Computed values

- gallium indium oxide (GaInO$_{3}$) (space group R32), +1.5% [0001] uniaxial strain: HSE06@PBE theoretical minimum vertical band gap 3.286 eV; vs observed: unstrained GaInO3 (β-Ga2O3 type, C2/m): band gap 3.3 eV (approximate)